Calculations on Pb2TiHfO6 (space group P4mm) with PBEsol+U yield a hole mass (harmonic mean over directions) of 0.518 m_e.
Calculations on CaAgGa2Si (space group Imm2) (fixed CaCuGa2Si cell) with HSE12+SOC yield a calculated band gap of 0.00 eV.
With r²SCAN, we obtain for BaSrIn2O6 (space group Fm-3m) a density of states within about 0.4 eV of the Fermi level of 0.809 states/eV per atom and a highest zone-centre vibration of the computed cell of 684.8 cm⁻¹.
With HSE12, we obtain for CaRuPtSi2 (space group I-4m2) a volume of 16.7 Å³ per atom.
Calculations on Sr2AsCl (space group R-3m) with r²SCAN+D3(BJ) yield a calculated band gap of 1.75 eV.
In experiments on Mg0.5Zn0.5O (alloy), the band gap is 4.5 eV (film, metastable solid solution). With r²SCAN0, we obtain for ordered Mg0.5Zn0.5O (space group R3m) ((10-10) in-plane biaxial strain of +2.4%) a calculated band gap of 4.27 eV.
With MACE-MPA-0 (machine-learned potential), we obtain for Ba4Pt2ZnCuSb4 (space group Imm2) (remark: doubtful: the cell and its end members may not have kept one structure) an energy of mixing from Ba2PtCuSb2 and Ba2PtZnSb2 in the P-6m2 structure of -11.90 meV/atom.
Experiment gives AlAsO4 (P3121) a formation enthalpy of -1431.1 kJ/mol (298.15 K). Calculations on aluminium arsenate (AlAsO4) (space group P2_1) with HSE06 yield a formation energy of -2.09 eV per atom.
With HISS, we obtain for MnCu2Al3 (space group Cmmm) (remark: doubtful: it relaxed to a cell whose proportions differ from the given one's by over 8%) a calculated band gap of 0.00 eV.
Calculations on V2GeSi3 (space group Amm2) (on the lattice of W2GeSi3) with LDA yield a density of states within about 0.2 eV of the Fermi level of 0.458 states/eV per atom.
With HSE06, we obtain for NbRh3Al2 (space group P4/mmm) (fixed NbRh3Ga2 cell) (remark: without LO-TO splitting) a highest zone-center phonon of 367 cm⁻¹.
With DD-RSH-CAM, we obtain for BeCu2SnSe3S (space group P1) a calculated band gap of 1.74 eV.
Calculations on Ca2MgCdO4 (space group Cmmm) with SG4 yield an electron effective mass of 0.25 electron masses.
With r²SCAN, we obtain for Cs2SeCl4Br2 (space group I4/mmm) (+1.5% biaxial strain in the (001) plane) a strain normal to the (001) plane of -1.540 %.
With PBEsol, we obtain for ordered Cs0.5K0.5S (space group Imm2) (remark: doubtful: two programs disagree under PBEsol) a hole mass (harmonic mean over directions) of 3.184 m_e.
Calculations on MoPt3 (space group Pm-3m) with LDA yield a magnetic moment of 0.02 μB per atom.
With HSE06, we obtain for Pb7Se2Te5 (space group C2/m) (remark: doubtful) a hole mass (harmonic mean over directions) of 0.121 m_e.
With PBEsol, we obtain for Sc2S (space group P-3m1) a density of states within about 0.2 eV of the Fermi level of 0.952 states/eV per atom, a mean Fermi velocity of 2.160 10⁵ m/s, a Drude plasma energy (mean over directions) of 2.562 eV, a Drude plasma energy (in the basal plane) of 2.502 eV, a Drude plasma energy (along c) of 2.678 eV and a resistivity times mean free path, ρλ (mean over directions) of 20.07 10⁻¹⁶ Ω m².
Calculations on NiGaAl (space group F-43m) (fixed CuGaAl cell) with r²SCAN (remark: without LO-TO splitting) yield a highest zone-center phonon of 261 cm⁻¹.
With PBEsol, we obtain for BaPdNiGa (space group R3m) a resistivity times mean free path, ρλ (in the basal plane) of 12.03 10⁻¹⁶ Ω m², a resistivity times mean free path, ρλ (along c) of 36.39 10⁻¹⁶ Ω m², a Poisson's ratio (Hill average) of 0.332, a longitudinal speed of sound in a polycrystal of 3.578 km/s, a transverse speed of sound in a polycrystal of 1.792 km/s and an elastic Debye temperature of 214.7 K.
Calculations on Zr4SeS (space group P-6m2) with PBEsol (remark: without LO-TO splitting) yield a highest zone-center phonon of 323 cm⁻¹.
Calculations on LuTaN2O (space group Fmm2) with MACE-MPA-0 (machine-learned potential) yield a volume of 13.2 Å³ per atom.
Calculations on SrMg2Ti2O7 (space group Imm2) (P = 12 GPa) with GW (G0W0@PBE) yield a calculated smallest direct gap of 4.457 eV.
Calculations on trigonal silver(I) dicyanamide (under uniaxial strain of +2% in the [1-100] direction) with LC-ωPBE+SOC yield a calculated smallest direct gap of 9.698 eV.